Simulation summary

When YTaO4 [P21] is calculated with PBE, the bulk elastic modulus is 157 GPa.
When trigonal MgCd2Zn3O6 [P3m1] is calculated with MACE-MPA-0 (machine-learned potential), the bulk elastic modulus is 104 GPa.
We ran PET-OMat-S (machine-learned potential) on monoclinic In3AlGa2N6 [C2/m] and found that its bulk elastic modulus is 179 GPa.
We ran PBE on orthorhombic Fe2CoAu [Pmmm] and found that its bulk elastic modulus is 158 GPa.
When NbSiC2 [R3m] is calculated with PET-OMat-S (machine-learned potential), the bulk elastic modulus is 184 GPa.
We ran PBEsol on rock-salt niobium carbide and found that its bulk elastic modulus is 322 GPa. Measurements on NbC (Fm-3m) find a bulk modulus of 320 GPa (298 K, isothermal).
We ran SevenNet-0 (machine-learned potential) on orthorhombic BaCaPb2Ti4O12 [Amm2] and found that its bulk elastic modulus is 61 GPa.
When AlNbO4 [Pbcn] is calculated with r2SCAN+rVV10, the bulk elastic modulus is 256 GPa.
When rhombohedral CsKPt4Se6 [R3m] is calculated with PBEsol, the bulk elastic modulus is 27 GPa.
We ran SevenNet-0 (machine-learned potential) on InGaPAs [I212121] and found that its bulk elastic modulus is 59 GPa.
When orthorhombic Cd3ZnHgSeTe4 [C222] is calculated with Stillinger-Weber (force field), the bulk elastic modulus is 47 GPa.
When monoclinic BaSrIn2O5 [Cm] is calculated with SevenNet-0 (machine-learned potential), the bulk elastic modulus is 96 GPa.
When Li4Ga4Al2SnGe [Cm] is calculated with PET-OMat-S (machine-learned potential), the bulk elastic modulus is 44 GPa.
When tetragonal Zn4TeSeS2 [P-42m] is calculated with PBEsol, the bulk elastic modulus is 66 GPa.
When cubic BaSrZrTiO6 [F-43m] is calculated with r²SCAN, the bulk elastic modulus is 175 GPa.
We ran PBEsol+D3(BJ) on B1 sodium hydride and found that its bulk elastic modulus is 27 GPa. When it is measured, the bulk modulus is 19 GPa (NaCl).
When rhombohedral Li2TaNbO6 [R-3] is calculated with PBE, the bulk elastic modulus is 143 GPa.
We ran Stillinger-Weber (force field) on Cd3Zn3Se3Te2S [Cm] and found that its bulk elastic modulus is 62 GPa.
When hexagonal Al4B4N4AsP3 [P-6m2] is calculated with MACE-MPA-0+D3(BJ) (machine-learned potential) (remark: doubtful: it relaxed to a cell whose proportions differ from the given one's by over 8%), the bulk elastic modulus is 121 GPa.
We ran PET-MAD-S 1.6 (machine-learned potential) on rhombohedral PdCoOSe [R3m] and found that its bulk elastic modulus is 142 GPa.
We ran SevenNet-l3i5 (machine-learned potential) on TiSiN2O [Cc] and found that its bulk elastic modulus is 116 GPa.
When Sc4AlN5 [C2/m] is calculated with PET-OMat-S (machine-learned potential), the bulk elastic modulus is 199 GPa.
We ran PET-OMAD-S (machine-learned potential) on Ca2AgGe [Amm2] and found that its bulk elastic modulus is 39 GPa.
We ran PET-OMat-S (machine-learned potential) on In4SbAs3 [P-43m] and found that its bulk elastic modulus is 45 GPa.